When Ba₂TeH₂ (I4/mmm, no. 139) is calculated with HSE06, the C44 is 16.45 GPa, the isotropic Poisson ratio (VRH) is 0.263, the longitudinal wave velocity of the polycrystalline aggregate is 3.338 km/s, the speed of sound (shear waves, polycrystal) is 1.894 km/s and the Debye temperature from elastic constants is 209.5 K.

When a neutral Mo-on-Se antisite (site 3 of 6) in TaWMoSe6 (Cm) (27-atom cell, from the pure elements) is calculated with LDA (remark: doubtful: it includes the strain energy of another functional's geometry), the ΔEf is 4.36 eV.

We ran PBEsol on a (100) slab of rhodium nickel boride Rh₃NiB₂ (C2/m, no. 12) (thickness t = 5.5 Å) and found that its specific surface energy is 2.51 J/m^2.

We ran SevenNet-0 (machine-learned potential) on Cl substituting for S (site 1 of 3) in HfSnS3Te (P3m1) (1 in 12) (remark: doubtful: it includes the strain energy of another functional's geometry) and found that its substitution energy E_sub is -0.39 eV.

We ran vdW-DF-C09 on Sr₄In₈O₁₅N (Pm, no. 6) (remark: doubtful) and found that its calculated largest gap near EF is 0.732 eV.

When the Y-Au-Al compound Y₄AuAl₃ (P4/mmm, no. 123) is calculated with HSE06, the calculated band-gap energy is 0.00 eV.

We ran PBEsol on Hg₃TeSe₂ (Cmc2₁, no. 36) and found that its incompressibility is 48 GPa.

When a (001) film of Au2Al (about 11 Å thick, with Ag for the outermost Au) is calculated with WC+SOC, the density of states N(E) averaged over approximately EF ± 0.2 eV is 0.260 states/eV per atom.

We ran r2SCAN on Ag substituting for Ca in CaGe2O5 (Pbam) (1 in 4) and found that its net μ_spin per cell is 1 Bohr magnetons and its largest local magnetic moment (spin contribution) is 0.453 Bohr magnetons.

We ran PBEsol on V substituting for Nb in Nb2MoNi (P4/mmm) (1 in 16) (remark: doubtful: the result may have an error that comes from the set-up or the analysis) and found that its substitution energy E_sub is -0.09 eV.

When the neutral lanthanum vacancy (V(La)) (next to 3 Al and 4 Si) in lanthanum aluminum silicide La₂AlSi (Amm2, no. 38) (48-atom supercell, elemental reference states) is calculated with LDA (remark: doubtful: it includes the strain energy of another functional's geometry), the ΔEf is 3.28 eV.

We ran HSE06 on a film with its surfaces parallel to the (101̄0) planes of Mg-Y-Zn-Al compound Mg₃Y₃Zn₂Al (thickness ≈ 13 Å, indices referred to the ordered cell, Gd substituted for the outermost Y) and found that its net magnetic moment μ is 0.99 Bohr magnetons per atom.

We ran HSE06 on a neutral aluminum-on-antimony antisite defect (Al(Sb)) in GaAl₃As₃Sb (P3m1, no. 156) (32-atom supercell, elemental reference states) (remark: doubtful: it includes the strain energy of another functional's geometry) and found that its ΔEf is 2.30 eV.

When a (110) slab of barium selenide Ba₂Se₃ (I4₁md, no. 109) (thickness t = 12.8 Å) is calculated with mBEEF, the calculated lowest direct bandgap is 1.655 eV.

We ran r2SCAN on the Ta-Nb compound TaNb₈ (I4/mmm, no. 139) and found that its density of states N(E) averaged over approximately EF ± 0.2 eV is 1.414 states/eV per atom.

We ran LDA on Bi₄TeSe₃S₂ (Cm, no. 8) (remark: doubtful: it includes the strain energy of another functional's geometry) and found that its ΔH_mix relative to Bi₂Te₂S (C2/m) and Bi₂Se₂S (C2/m) is 2.937 meV atom⁻¹.